DFT results

Task: estimate the a learned potential, on a structure that it relaxed and DFT didn't result for rhombohedral Hf4C3N in R-3m, rhombohedral (partner: sapphire(0001), face: (0 1 8)).
Answer: interfacial adhesion work W_adh with α-alumina (0001) (MLIP energies and relaxed geometry, without DFT relaxation) 1.23 J/m2

Q: What does a learned potential, on a structure that it relaxed and DFT didn't give for cubic HfTaRe2 in Fm-3m, cubic (partner: sapphire(0001), face: (1 1 1))?
A: The interfacial adhesion work W_adh with α-alumina (0001) (MLIP energies and relaxed geometry, without DFT relaxation) is 3.05 J/m2.